With DFT-PBE, we obtain for Cu3Se2 (space group No. 113) an a-axis length of 6.389 Å, a length of lattice vector c of 4.374 Å, a calculated density of 6.483 g/cm^3, a mean NN distance of 2.463 Å and a minimum nearest-neighbour distance of 2.442 Å. When Cu3Se2 (P-421m) is measured, a = 6.402, c = 4.276 Å (umangite, tetragonal) and the density is 6.59 g/cm³ (umangite, X-ray density). With DFT-PBE, we obtain for Ni-site Co (next to 1 Ag, 3 Cu, 6 Ni and 4 Sn) in Ni4AgCuSn2 (space group No. 166) (biaxially strained by +1.6% in the (0001) plane ({111} in cubic notation), 6.25% replaced by cobalt) an a-axis length of 4.370 Å, a length of lattice vector c of 20.97 Å, a ⟨dNN⟩ (dopant site, 14-fold coordination) of 2.810 Å and a relative variation of the volume per atom of -0.034 %. Calculations on Al-site Pb in InAlPSb (space group No. 156) (substitution level 1/9) with DFT-PBEsol yield an a-axis length of 4.287 Å, a length of lattice vector c of 6.977 Å, a ⟨dNN⟩ (dopant site, 4-fold coordination) of 2.820 Å and a relative variation of the volume per atom of 2.023 %. Calculations on O-site H (site 3 of 4) in KRbAl2Ge2O8 (space group No. 143) (with 4.17% hydrogen) with DFT-PBE yield an a-axis length of 5.378 Å, a length of lattice vector c of 9.211 Å, a ⟨dNN⟩ (dopant site, 2-fold coordination) of 1.866 Å and a relative variation of the volume per atom of 1.559 %. With DFT-PBE, we obtain for GaAl2BP4 (space group No. 6) an a-axis length of 7.479 Å, a lattice parameter b of 3.705 Å, a length of lattice vector c of 10.61 Å, a calculated density of 2.919 g/cm^3, a mean NN distance of 2.200 Å and a lattice angle β of the conventional cell of 90.34 deg. With DFT (r2SCAN), we obtain for Si-site Al in YScSi2O7 (space group No. 5) (substitution level 1/6) an a-axis length of 6.659 Å, a lattice parameter b of 8.794 Å, a length of lattice vector c of 4.742 Å, a ⟨dNN⟩ (dopant site, 4-fold coordination) of 1.746 Å and a relative variation of the volume per atom of 1.646 %. Calculations on ScInO3 (space group No. 161) with DFT-PBE yield an a-axis length of 5.467 Å, a length of lattice vector c of 14.64 Å, a calculated density of 5.463 g/cm^3, a mean NN distance of 2.095 Å and an average distance from In to its 6 nearest neighbors of 2.226 Å. Calculations on A15 V3Ge (space group No. 223) with DFT (r2SCAN) yield an a-axis length of 4.736 Å. In experiments on it, a = 4.769 Å (beta-W type (A15), X-ray diffraction).